At the LDA level, rhombohedral GeSc<sub>2</sub>Se<sub>2</sub>Te<sub>2</sub> in R-3m, No. 166 (under 2 GPa pressure) shows a volume of 25 Å³/atom.